Task: estimate the r2SCAN on HSE06 geometries result for the beryllium–indium complex (Be_Ga–In_Ga) in β-Ga2O3 (charge 0, spin 1/2, on the Ga site with 4 O at a mean 1.84 Å and the Ga site with 6 O at a mean 2.00 Å, about C1 symmetry, nucleus: Ga with 4 O at 1.83 to 1.87 Å, 3.15 Å from the atom with the most spin).
Answer: ⁶⁹Ga nuclear quadrupole coupling eQV_zz/h 20.6 MHz and net spin within the atom's Voronoi cell -0.001 electrons

Q: What does r2SCAN molecular dynamics give for the recoil ejection of H2O from the surface of fluorinated monoclinic HfO2(001), with 7.6 bridging F per nm², then modified (added HF: 5.7 per nm²) (1.552 eV of recoil energy imparted along the outward normal to the entire H2O moiety, attached via 1 O–Hf bond with its O lying 0.31 Å beneath the topmost atom, 1.06 nm² simulation cell, 0 K, single run) (remark: may be off, as the trajectory didn't conserve energy well)?
A: The potential energy change at 13.3 fs is 0.40 eV, the potential energy change at 29.8 fs is 0.78 eV, the potential energy change at 50.8 fs is 0.93 eV, the potential energy change at 73.3 fs is 0.97 eV, the potential energy change at 100.3 fs is 1.03 eV and the potential energy change at 130.3 fs is 1.17 eV.

Q: What does HSE06 give for interstitial O near the interface of GeO2 on Ge(001) (1.2 Å into the Ge from interface 1, bonded to 2 Ge at charge 0, bonded to 2 Ge at charge -2) (remark: one site in one model; the defect moves or rebonds away from this site)?
A: The net magnetic moment (spin only) in charge state -2 is 0.00 Bohr magnetons, the nearest-neighbour distance of the O atom (O–Ge), q = -2 is 1.748 angstrom and the IAO partial charge on O (charge state -2) is -0.84 e.

Q: What does r2SCAN+rVV10//rev-vdW-DF2 give for solid C12H24B2O4 (SMILES CC1(C)OB(B2OC(C)(C)C(C)(C)O2)OC1(C)C) (molecular crystal, space group P21/c, 2 formula units per primitive cell, an ordered model of a disordered crystal) (remark: the same calculation in rev-vdW-DF2 missed its lab check on differences between like compounds)?
A: The energy of sublimation in the static-lattice approximation is 113.6 kJ mol⁻¹ and the enthalpy of sublimation at 298 K is 109.5 kJ mol⁻¹.

Q: What does binary-encounter-Bethe (BEB) theory on G0W0 levels//ωB97X-D3(BJ) give for gaseous IrCl(OH) (name: chloro(hydroxo)iridium) (remark: not checked against measurements)?
A: The peak electron-impact TICS is 11.6 Å² and the electron energy E_max at peak ionization cross section is 76 eV.

Task: estimate the harmonic transition-state theory on optB88-vdW//rev-vdW-DF2 result for the reaction Rh(CH3C(O)CHC(CH2)O)(acac)2* → Rh(acac)2* + CH3C(O)CHC(CH2)O* on Rh(111) precovered with 23.5 B per nm² (1.57 nm² cell, acac: acetylacetonate) (remark: the same calculation in rev-vdW-DF2 missed its lab check on clean surfaces' barriers; the surface itself rearranges; the layer rearranges into a higher form than its reference, and a lower one may exist; the layer has a lower arrangement that the search missed; counts from the reactant's rearranged layer; the search may have missed a lower arrangement of the layer).
Answer: common logarithm of the rate constant of the back reaction in s⁻¹ per site, at 300 °C and unit coverages -11.2

Task: estimate the RPBE//r2SCAN+rVV10 result for the reaction AlMe2* → AlMe* + Me* (further dissociation; following AlMe3 → AlMe2* + Me*; the grafted Al is bonded to three Cu of the surface) on pristine Cu(111) surface (surface cell area 0.88 nm²) (remark: not checked against measurements).
Answer: E_a 0.78 eV and reverse activation barrier E_a(rev) 0.29 eV

Q: What does HSE06-D3(BJ)//r2SCAN+rVV10 with a ωB97M-V cluster correction give for the reaction (O)2SiH(NMe2)* + H2O → (O)2SiH(OH)* + HNMe2 (co-reactant's ligand exchange; following O-H* + SiH(NMe2)3 → O-SiH(NMe2)2* + HNMe2 and then O-H* + O-SiH(NMe2)2* → (O)2SiH(NMe2)* + HNMe2; the grafted Si is bonded to two O of the surface) on OH-terminated amorphous SiO2 (4.1 OH nm⁻²) (1.45 nm² surface cell) (remark: r2SCAN+rVV10 missed its lab check on barriers; one patch of a glass that a learned potential made)?
A: The ΔE‡ relative to the adsorbed reactants is 0.80 eV, the TS energy relative to isolated reactants is 0.27 eV, the reverse activation barrier E_a,r with respect to the adsorbed products is 1.22 eV and the largest energy rise from any state to any later state along the reaction coordinate, including product desorption is 0.80 eV.

Task: estimate the r2SCAN result for vacancy-mediated migration of tantalum in Mo2C in Pbcn, no. 60 (on the Mo site, paired with a V_Mo, axes a < c < b) (remark: this method missed its lab check).
Answer: diffusion activation energy at constant vacancy concentration 2.56 eV

Q: What does r2SCAN+rVV10//rev-vdW-DF2 give for the reaction Al(CH3CH(CH2)CH3)(Cp)* → Al(Cp)* + CH3CH(CH2)CH3* on Al/Cu-terminated η2-CuAl(001) (axes b < c < a) (remark: the same calculation in rev-vdW-DF2 missed its lab check)?
A: The E_TS − E_IS, with the adsorbed reactant as initial state is 0.37 eV.

Task: estimate the r2SCAN result for an O atom (bonded to 3 In and 1 Zn; 3.64 Å from the defect) at an O vacancy with one H 2.8 Å away (charge -1; as H on metal; the missing O was bonded to 2 Ga and 2 Zn; the metals nearest to the vacant site are Ga at 1.5 Å, Ga at 1.6 Å, Zn at 2.5 Å, Zn at 2.8 Å and Ga at 3.6 Å) in low-density a-InGaZnO4 (ρ = 5.24 g/cm³) (remark: not checked against measurements; a learned potential made the glass; metals trap two of the electrons, and in HSE06 such forms are almost never as stable as charge +1; without the cell's charged background, about 0.2 eV higher per unit of positive charge; with the core hole its sign may differ).
Answer: initial-state oxygen 1s core-electron binding energy minus its mean value in the film without defects 0.16 eV and change in the atom's initial-state O 1s binding energy on introducing the defect -0.07 eV

Q: What does r2SCAN with a full core hole give for an O atom (of a hydroxyl; neighbours Ga at 1.91 Å (which has 5 O), In at 2.16 Å (6 O); H at 0.979 Å; 0.98 Å from the defect) at interstitial H (charge +1; as a hydroxyl; nearest metals Ga at 2.4 Å, Ga at 2.7 Å, In at 2.7 Å, Zn at 2.8 Å and Ga at 2.9 Å) in amorphous oxide with a metal composition of In:Ga:Zn = 2:3:1 (1 eV line broadening, absolute energy scale set by the measured peak of ZnO) (remark: not checked against measurements; a learned potential made the glass)?
A: The O K-edge XAS peak cross-section (1st of 3 peaks) is 1.25 Mb, the O K-edge XANES peak height (absolute cross section, 2nd of 3 peaks) is 1.05 Mb and the absolute height of the 3rd of 3 oxygen K-edge absorption peaks is 0.50 Mb.